Computed values

## wurtzite GaN with Ca on 8.33% of the cation sites and Ti on 8.33% of the cation sites, (0001) film at 0% biaxial strain, one quasi-random Ga40Ca4Ti4N48 cell, single domain
r2SCAN+rVV10 results
remark: not checked against measurements
elastic constant C$_{11}$: 305 GPa
elastic constant C$_{12}$: 135 GPa
elastic constant C$_{13}$: 108 GPa
elastic constant C$_{33}$: 307 GPa
elastic constant C$_{44}$: 80 GPa

## the reactant complex of the gas-phase ligand exchange TaHI4 + AlH3 → TaH2I3 + AlH2I, singlet
ωB97X-D3(BJ) results
Al-I internuclear distance for the bond formed in going from reactants to products: 3.49 Å
Mayer bond order (MBO) of the Al–I bond created during the reaction: 0.00

## rutile tin dioxide, Cr on the Sn site (Cr$_{Sn}$), charge +1, spin 1/2, about D2h symmetry
r2SCAN on HSE06 geometries results
remark: the ground state is unsure
total chromium spin population: 1.27 electrons
total oxygen spin population: -0.32 electrons
total tin spin population: 0.04 electrons

## bare tetragonal SrTiO3(001), SrO-ended, ordered monolayer of the thiol C4H10S (R-SH → RS* + H*, R = butyl, H* on a surface anion), packing density 3.3 molecules/nm², 1 per supercell
rev-vdW-DF2 results
remark: this kind of calculation missed its lab check; such changes were mostly too negative
Φ$_{coated}$ − Φ$_{uncoated}$ (step in E$_{vac}$ at zero band bending): 2.20 eV

## hexagonal wurtzite Al$_{0.86}$B$_{0.14}$N(0001) slab between the N-terminated (111) surfaces of two NbN electrodes shorted together, 8 cation planes, ordered alloy with zigzag chains of the minority cation, rock-salt NbN strained to the film, single domain, planes counted from the interface the polarization points away from
r2SCAN+rVV10 results
remark: not checked against measurements; an electrode reconstructed; an interface reacted
mean Bader charge per cation in cation plane 7: 2.36 e
mean Bader charge per cation in cation plane 8: 2.37 e

## product complex (PC) for the ligand exchange WOF$_4$(g) + SiCl(CH$_3$)$_3$(g) → WOClF$_3$(g) + SiF(CH$_3$)$_3$(g), multiplicity: singlet
ωB97X-D3(BJ) results
Si-F internuclear distance for the bond formed in going from reactants to products: 1.67 Å
Mayer bond order (MBO) of the Si–F bond created during the reaction: 0.80

## diffusion of Mo along the coincidence interface between Rh(111) and N-terminated TiN(111), near-coincidence 16:13 cell, rotated through 13.9°, TiN layer under -0.4% and -0.4% in-plane strain
r²SCAN results
remark: this method missed its lab check; an idealized interface
energy of substitutional Mo relative to the lowest-energy Mo configuration there: 0.00 eV
energy of the Mo_Rh–v_Rh pair above the most favourable Mo configuration there: 0.42 eV

## fully strained Al$_{0.25}$Ga$_{0.75}$N on (0001) GaN, N atom (bonded to 4 Ga at 1.91 to 1.97 Å; 2.4 Å from the defect's centre; 0.9 Å into the Al0.25Ga0.75N from the interface at the Ga face (0001) of GaN) at interstitial H (charge -1; 2.3 Å into the Al0.25Ga0.75N from the interface at the Ga face (0001) of GaN) in a stack
PBEsol ΔSCF on HSE06 geometries results
remark: atoms' shifts narrowly missed their lab check; one small model of the interface; the alloy is an ordered stand-in
N 1s core-level shift relative to the same atom in the defect-free structure: -0.69 eV
initial-state term of ΔE$_B$(N 1s) relative to the same atom in the defect-free model: -0.67 eV
final-state (screening) contribution to the N 1s binding energy shift relative to the same atom in the defect-free structure: -0.02 eV

## freestanding (111) film of cubic-phase CeO$_2$ (fluorite, space group Fm-3m) with a thickness of 6 cation layers, 1×2 cell, bare, 2 La on Ce sites and 1 O vacancy per 102 Å² cell, dopants in the middle layers
r2SCAN+rVV10 results
remark: not checked against measurements
mean change on doping in the bond vectors of cation layer 1, counted from the surface, mean of both faces: 0.01 Å
mean change on doping in the bond vectors of cation layer 2, counted from the surface, mean of both faces: 0.04 Å
mean change on doping in the bond vectors of cation layer 3, counted from the surface, mean of both faces: 0.18 Å

## reaction [Ba(H$_2$O)$_9$]²⁺ + C$_6$H$_5$O$_7$³⁻ ⇌ [Ba(C$_6$H$_5$O$_7$)(H$_2$O)$_5$]⁻ + 4 H$_2$O in aqueous solution, ligand, in any protonation state: citrate
PBE0-D3(BJ)/SMD//B3LYP-D4 with 12 explicit outer waters results
remark: the same calculation in ωB97M-V/SMD missed its lab check; the method's mean absolute error on like measurements is 3.3 log units
decadic logarithm of the complexation constant at 25 °C: 8.6

## hydroxylated monoclinic ZrO2(-111), with 4.5 bridging OH per nm², O atom (bonded to C) of intact adsorbed CO, coverage 0.75 per nm²
r2SCAN+rVV10 results
O–C bond length: 1.12 Å
height above the topmost non-hydrogen atom of the adsorbate-free surface: 1.9 Å

## Pd(111)/wz-Ga$_{0.67}$Sc$_{0.33}$N(0001)/Pd(111) heterostructure under short-circuit conditions, 8 cation layers thick, ordered alloy with minority cations in zigzag chains, fcc Pd strained to match the film, abrupt interfaces, single domain
LDA on r2SCAN+rVV10 geometries results
remark: the same calculation in r2SCAN+rVV10 missed its lab check; includes any change in the interface's bonding
n-type SBH difference between polarization states (away from minus toward the electrode): 0.16 eV

## 4H-silicon carbide, Rh on the C site (Rh$_{C}$), 4H crystal at 300 K with 1E20 cm-3 defects of charge -1, Rh sitting off the k-type C lattice site, carrier-phonon scattering omitted, single-mode relaxation time approximation
r2SCAN + T-matrix and Boltzmann transport results
remark: this method missed its lab check on dopants that give free carriers; the defect's scattering is probably a little low
upper cutoff frequency for 50% of the cumulative phonon thermal conductivity: 2.4 THz
phonon MFP Λ at κ$_{cum}$/κ$_L$ = 50%: 1300 nm

## gas-phase dissociative electron attachment e⁻ + Hf(OMe)4(PMe3) → Hf(OMe)3(PMe3) + OCH3⁻
ωB97M-V//ωB97X-D3(BJ) results
remark: not checked against measurements
0 K thermochemical threshold energy: 3.57 eV

## H transfer to the surface (SiHCl$_3$* → SiCl$_3$* + H*) on the Si-terminated Mo$_3$Si(110) slab with a preadsorbed I layer of 5.9 atoms nm⁻², slab area 1.35 × 10⁻¹⁴ cm² per cell
harmonic transition-state theory on r2SCAN+rVV10//rev-vdW-DF2 results
remark: the same calculation in rev-vdW-DF2 missed its lab check on clean surfaces' barriers; the barrier may be too high, as the path starts above the reactants' lowest state; the layer rearranges into a higher form than its reference, and a lower one may exist; may be too fast, as any rise to the separated fragments isn't counted
log10(k$_f$/s⁻¹) at 200 °C: -6.9
log10(k$_f$/s⁻¹) at 300 °C: -3.6
log10(k$_f$/s⁻¹) at 400 °C: -1.4
log10 of the reactive uptake coefficient at 300 °C, excluding site blocking by the layer: -17.1

## adsorbate-free Al (111) facet, W atom (in C5O5W; bonded to 5 C, and to 3 Al of the surface) of the adsorbed product of the step W(CO)6 → W(CO)5* + CO*, adsorbed at an areal density of 0.91/nm²
r2SCAN on r2SCAN+rVV10 geometries results
remark: the product may have lower forms
initial-state Bader charge of W (no core hole): 1.15 e
W Bader charge (core-hole state, incl. hole charge): 0.77 e
Bader electrons gained by the adsorbate upon core-hole creation (overestimates the charge transfer): 0.92

## charge-compensated Tb-doped tetragonal ZrO$_2$ (P42/nmc) with Tb on 12.5% of cation sites and vacancies on 3.12% of O sites, zero stress, one Zr$_{28}$Tb$_4$O$_{62}$ special quasirandom structure (SQS)
r2SCAN+rVV10 results
effective coordination number (ECN) of Tb: 7.8
mean bond distance of Tb to its bonded neighbours: 2.351 Å
effective coordination number (ECN) of Zr: 6.7
mean bond distance of Zr to its bonded neighbours: 2.154 Å
effective coordination number (ECN) of O: 3.5
mean bond distance of O to its bonded neighbours: 2.173 Å

## non-crystalline In–Ga–Zn oxide with [In]:[Ga]:[Zn] = 3:2:1, In atom (bonded to 6 O; 3.44 Å from the defect) at an O vacancy with one H 6.8 Å away (charge +1; as H on metal; the missing O was bonded to 2 In, 1 Ga and 1 Zn; the metals nearest to the vacant site are Zn at 1.9 Å, In at 1.9 Å, Ga at 2.3 Å, In at 2.5 Å and In at 3.4 Å)
r²SCAN results
remark: such values missed their lab check, which had only other elements; a learned potential made the glass; includes a lasting rearrangement of the glass
C_Q(¹¹⁵In): 188 MHz
quadrupolar asymmetry parameter η$_Q$: 0.50

## surface reaction Si$_3$H$_8$* → SiH$_3$SiHSiH$_3$* + H* on CoSi (100), Co/Si-terminated, carrying 1.9 Cp per nm² beforehand, slab area 1.56 × 10⁻¹⁴ cm² per cell
rev-vdW-DF2 results
remark: this method missed its lab check on clean surfaces' barriers; an adsorbate has partly split; an adsorbed state may be short-lived; it may split as it lands
reaction barrier measured from the adsorbed reactant: 0.32 eV

## HfF4(100) with one added HfF4 unit, reaction Hf(C2H5)3* + F* + C2H6(g) → Hf(C2H5)4* + HF(g) at the added Hf atom (originally bonded to 6 F), 1.52 nm² cell
rev-vdW-DF2//r2SCAN+rVV10 results
remark: not checked against measurements
reaction energy of ligand uptake: 3.04 eV

## the reaction Ir(EtCp)(cod)* → Ir(cod)* + (EtCp)* on Ir(211) precovered with 5.5 H per nm², 1.82 nm² cell, cod: 1,5-cyclooctadiene
RPBE//rev-vdW-DF2 results
remark: the barrier may be far too high, as the path may not begin at the reactant's lowest pose; any barrier to entering the layer is left out; DFT didn't follow the whole path
transition-state energy relative to the gas-phase reactant: 1.45 eV

## TaN(100) (cubic, clean, distorted), surface Ta atom (bonded to 5 N, and to S of the adsorbate; 0.7 Å below the adsorbate-free surface's top heavy atom) beside intact adsorbed thiophene, adsorbed at an areal density of 0.65/nm²
RPBE ΔSCF on r2SCAN+rVV10 geometries results
remark: its lab check passed, but had no case like this; the thin slab distorts; the surface is metastable, as it has a lower form; the slab is probably too thin, so it may be 0.4 eV off; its calibration, in a metal, may not carry over
Ta 4f7/2 core-level binding energy (CLBE, Fermi-level reference, aligned to one measured peak): 23.75 eV

## solid Cr(C11H11)2 (C11H11 has SMILES Cc1ccc(C)[c-]2cccc12), molecular crystal, space group No. 9 (Cc), 4 formula units per primitive cell
rev-vdW-DF2 results
remark: this method missed its lab check on differences between like compounds; this functional's sublimation energies depend on the pseudopotentials
E$_{sub}$ (no ZPE or thermal corrections): 126.7 kJ/mol
approximate solid-to-gas enthalpy change at 298 K (static energy change − 2RT): 121.7 kJ/mol
energy required to separate the crystal into isolated molecules frozen at their crystal geometry: 129.1 kJ/mol
energy change on relaxing an isolated molecule from its crystal geometry: -2.4 kJ/mol

## Ni(111) (clean surface), ordered monolayer of the phosphonic acid C12H27O3P (R-PO(OH)2 → RPO3* + H2, R = dodecyl), packing density 3.85 molecules/nm², 1 per supercell
r2SCAN+rVV10 on rev-vdW-DF2 geometries results
remark: not checked against measurements; uncertain by about 0.2 μB
spin moment change Δm$_s$ of the FM slab on coating: 0.4 μB per molecule

## platinum (Fm$\bar{3}$m), foreign Fe atom on the (111) crystal face, Fe substituting for a surface-layer Pt atom at the foot of the close-packed B-type step (triangular microfacet) on unreconstructed vicinal (332), terrace width 12.8 Å, one Fe per 8.3 Å of step
GGA-PBEsol results
Fe magnetic moment: 3.3 μB

## Si(110), with one H on each top Si atom, ordered monolayer of the alkyne C10H18 (Si-H* + R-C≡CH → Si-CH=CHR*, R = octyl), 4.79 molecules per nm², 2 per cell
rev-vdW-DF2 results
N$_{gauche}$ in the tails: 0 per cell
average number of bonds anchoring the adsorbate to the surface: 1 per molecule
bond length ⟨r(C_mol–Si_surf)⟩: 1.88 Å

## solid Zr(C6H10NO)2(NEt2)2 (C6H10NO has SMILES CN=C(C)C=C(C)[O-]), C2/c molecular crystal with 2 formula units in the primitive unit cell
rev-vdW-DF2 results
remark: this method missed its lab check on differences between like compounds; melting and decomposition are ignored; this method overstates metal-organics' vapor pressures, on average over tenfold; this functional's sublimation energies depend on the pseudopotentials
log10 of the 25 °C saturation vapor pressure in Pa: -4.2
log10 of the 100 °C saturation vapor pressure in Pa: 0.4
log10 of the 150 °C saturation vapor pressure in Pa: 2.6
log10 of the 200 °C saturation vapor pressure in Pa: 4.3
sublimation temperature at 1 Torr vapor pressure: 411 K

## α-cristobalite SiO2(101) with 4.9 single silanols per nm², band of the bend of OH bonded to Hf and Si (one mode per cell) at the reacting site after the step O-HfCl3* + H2Se → O-HfCl2(SeH)* + HCl (earlier: HfCl4 binds at O-H and loses Cl as HCl), 1.6 nm² cell
rev-vdW-DF2 results
remark: such values missed their lab check in r2SCAN+rVV10; the product may have lower forms
harmonic frequency ω: 1102 cm-1

## diamond-cubic germanium (Fd$\bar{3}$m), complex formed by a substitutional Si atom and a substitutional Ga atom (Si$_{Ge}$–Ga$_{Ge}$), at the measured lattice, charge -1, C3v symmetry, local vibrational mode: the 2nd highest of 2, 2-fold degenerate
r²SCAN results
isotopic shift Δν in the harmonic approximation (³⁰Si relative to ²⁸Si at the Si atom of the defect): -10.0 cm-1

## non-crystalline In–Ga–Zn oxide with [In]:[Ga]:[Zn] = 5:1:3, O atom (bonded to 2 In and 1 Ga; 3.36 Å from the defect) at an O vacancy (charge 0; the missing O was bonded to 3 In and 1 Zn; nearest metals Zn at 1.7 Å, In at 2.0 Å, In at 2.2 Å, In at 2.8 Å and Zn at 3.0 Å)
r²SCAN results
remark: such values missed their lab check; a learned potential made the glass; it may ionize in a larger cell
oxygen-17 quadrupolar coupling C_Q: 6.01 MHz
quadrupolar asymmetry parameter η$_Q$: 0.37

## reaction Ti(CH3CH(CH3)O)4* → TiO(CH3CH(CH3)O)3* + CH3CHCH3* on N/Ti-terminated TiN(100)
rev-vdW-DF2 results
d$_{TS}$(C-O), breaking bond: 2.09 Å
TS imaginary mode frequency with a frozen slab (absolute value): 420 cm-1
Bader charge on the adsorbate in the transition state (net): -1.08 e
zero-point vibrational energy correction to the forward reaction barrier: -0.14 eV

## lithium and titanium co-doped zinc blende GaN, 4.17 at.% Li and 8.33 at.% Ti on the cation sublattice, zero stress, one Ga$_{42}$Ti$_4$Li$_2$N$_{48}$ special quasirandom structure (SQS)
HSE06 on r2SCAN+rVV10 geometries results
remark: not checked against measurements
valence-band-edge shift from the wurtzite phase, referenced to the anions: 0.07 eV
shift of the conduction band minimum from its wurtzite-phase value, referenced to the anions: -0.43 eV